Simulation summary

Task: estimate the DFT-r2SCAN result for the (111) face of AlZn2Ta [P4/mmm].
Answer: surface formation energy 1.89 J/m^2

Q: What does DFT-r2SCAN give for the (120) face of Y2TeO6 [P2_12_12_1]?
A: The surface formation energy is 1.22 J/m^2.

Task: estimate the DFT-r2SCAN result for the (100) face of InZnTi2 [P4/mmm].
Answer: surface formation energy 1.57 J/m^2

Task: estimate the DFT-r2SCAN result for the (10-1) face of ScBiCa2O6 [P2_1/c].
Answer: surface formation energy 1.29 J/m^2

Q: What does DFT-r2SCAN give for the (110) surface of La5AlSi2O13 [Pm]?
A: The surface formation energy is 1.15 J/m^2.

Task: estimate the DFT-r2SCAN result for the (111) face of Fe4ZrY [F-43m].
Answer: surface formation energy 1.88 J/m^2

Q: What does DFT-r2SCAN give for the (021) face of In7Cu10 [C2/m]?
A: The surface formation energy is 1.13 J/m^2.

Q: What does r²SCAN+rVV10 give for the (111) face of cubic caesium silver bismuth chloride (remark: may be polar)?
A: The surface formation energy is 0.45 J/m^2.

Q: What does DFT-r2SCAN give for the (110) face of tetragonal thallium indium telluride [I4/mcm]?
A: The surface formation energy is 0.16 J/m^2.

Q: What does DFT-r2SCAN give for the (221) face of Cu3AsSe3S [Cm]?
A: The surface formation energy is 0.29 J/m^2.

Q: What does DFT-r2SCAN give for the (11-1) surface of Zr5N2 [C2/c]?
A: The surface formation energy is 2.02 J/m^2.

Task: estimate the DFT-PBEsol result for the (110) face of Pt2Nb [Immm].
Answer: surface formation energy 2.19 J/m^2

Q: What does DFT-r2SCAN give for the (001) face of Ru2GeP [P2_1/m]?
A: The surface formation energy is 1.93 J/m^2.

Task: estimate the DFT-r2SCAN result for the (110) surface of MgInF5 [C2/c] (remark: perhaps lowered by a distortion).
Answer: surface formation energy 0.30 J/m^2

Q: What does r²SCAN+rVV10 give for the (10-10) face of AlSiO3 [P-31m]?
A: The surface formation energy is 1.73 J/m^2.

Q: What does r²SCAN+U give for the (10-14) face of hexagonal zinc metatitanate?
A: The surface formation energy is 0.92 J/m^2.